Simulation summary

- cubic Cu (space group #225), (001)[110] shear loading, all other σ_ij = 0: DFT (r2SCAN) (remark: past the first instability in r2SCAN) shortest Cu-Cu distance (among the unstrained crystal's neighbours, at the highest stress) 2.44 Å, longest Cu-Cu distance (among the unstrained crystal's neighbours, at the highest stress) 2.80 Å